DFT results

Calculations on C at the Σ5 (310)[001] symmetric tilt grain boundary of Rh (fcc) (1.09 solute atoms per nm²) with DFT-PBEsol (remark: the same calculation in r2SCAN missed its lab check) yield a min. E_seg, E(most stable segregation site) − E(most stable site in bulk Rh) of -0.82 eV.